{"formula": "amorphous indium gallium zinc oxide with an atomic ratio of In:Ga:Zn = 10:1:1", "case": "O atom (bonded to 3 In; 2.61 Å from the defect) at an O vacancy (charge 0; the missing O was bonded to 4 In; nearest metals In at 1.5 Å, In at 1.9 Å, In at 2.4 Å, In at 2.6 Å and In at 3.7 Å)", "xc": "r2SCAN", "remark": "not checked against measurements; a learned potential made the glass; includes a lasting rearrangement of the glass; with the core hole its sign may differ", "initial-state O 1s core-level binding energy shift relative to the O average in the defect-free film [eV]": 0.30, "initial-state oxygen 1s core-electron binding energy minus that of the same atom without the defect [eV]": 0.42}
{"formula": "BiSbTe3", "sg": "P2/m", "case": "Ba on Sb's site, an ordered alloy", "xc": "HSE06 + a hydrogenic model with r2SCAN's band mass", "remark": "an unsure finite-size correction; spin-orbit coupling matters here, and is left out; this method missed its lab check", "E(0/−1) - E_VBM [eV]": 0.00, "E_CBM - E(0/−1) [eV]": 0.63}